Computed values

PBEsol on rescaled r²SCAN geometries gives interstitial O in RhSi in Pnma (most stable site, O taken from O2 gas) (remark: not checked against measurements) a heat of solution without zero-point correction of 0.27 eV and an energy of solution corrected for zero-point vibrations using r2SCAN frequencies of 0.30 eV.
RPBE on r²SCAN geometries gives Mg interstitial in a-Ru50Ta50 (relaxed from the largest voids, mean over sites) (remark: not checked against measurements; a learned potential made the glass) an insertion energy relative to bulk Mg of 0.87 eV.